Simulation summary

[r2SCAN meta-GGA] ordered CuSe1.5S0.5 (Pm, monoclinic): electronic density of states at the Fermi level N(E_F) = 0.46 per eV per atom
[r²SCAN+rVV10] BiHg4S2Cl5 (P21): centroid of the occupied S 3p PDOS (E_VBM = 0) = -2.21 eV, electron occupation of the 3p subshell per chlorine atom = 5.6, centroid of the occupied Cl 3p PDOS (E_VBM = 0) = -1.91 eV
[r2SCAN meta-GGA] Ca2CuCoN2 (Pmmm): splitting between the top valence band and the next same-spin band = 0.03 eV
[r2SCAN meta-GGA] Zr2Se2S (C2/c): principal EFG component V_zz at the Zr site = 1.73 ×10²¹ V/m², η_Q(Zr) = 0.32, absolute value of the nuclear quadrupole coupling constant of zirconium = 7.36 MHz, highest pure quadrupole resonance frequency of zirconium = 2.17 MHz, principal EFG component V_zz at the S site = -1.17 ×10²¹ V/m², η_Q(S) = 0.16